How well do first-principles methods describe hexagonal Nb5Ge3?

Lattice constant c. Calculations give 5.311 Å with r²SCAN. Measurements give 5.33 Å (hexagonal, impurity phase in Nb3Ge sample).

Lattice constant a. Calculations give 7.673 Å with r²SCAN. In the lab it is 7.65 Å (hexagonal, impurity phase in Nb3Ge sample) and 7.72 Å (hexagonal, impurity phase in deposited Nb3Ge, X-ray diffraction).